At the rVV10 level, Ti4AsPS4 (P2/m) shows a cell volume per atom of 19 Å^3/atom.
At the mBJ level, MgCu2GeSeTe3 (Cm) (on the lattice of MgCu2SiSeTe3) shows a calculated lowest direct bandgap of 0.672 eV.
According to SG4, tetragonal BrLa₃O₄ (No. 123) has an average electron effective mass of 0.49 m0.
At the RPA@PBEsol level, ScTiNi4 (F-43m) (remark: doubtful: it includes the strain energy of another functional's geometry) shows an E_f of -0.4 eV/atom.
At the WC level, rhombohedral Pd₃S₂Sn₂ (No. 166) (remark: doubtful: it includes the strain energy of another functional's geometry) shows an E_f of -0.5 eV/atom.
According to HSE06 hybrid DFT, tetragonal Co₄NiSc₅ (No. 123) (remark: without LO-TO splitting) has a highest Γ-point phonon frequency of 278 cm⁻¹.
At the r2SCAN meta-GGA level, orthorhombic Mg₂N₃Ta (No. 36) shows a cell volume per atom of 13 Å^3/atom.
At the r2SCAN meta-GGA level, hexagonal AlNi₂ (No. 189) shows a cell volume per atom of 11 Å^3/atom.